{"formula": "Al3PAsSb", "sg": "C222_1", "case": "magnesium substitutional on aluminum (Mg_Al) (next to 2 P and 2 Sb), 1 in every 12 substituted", "xc": "DFT (PBEsol)", "ΔE_sub [eV]": 0.71}
{"formula": "CoNiGe4 (cobalt nickel germanide)", "sg": "Fmmm", "case": "aluminum substitutional on germanium (Al_Ge), 1 in every 16 substituted", "xc": "PET-OMAD-S (machine-learned potential)", "ΔE_sub [eV]": -0.55}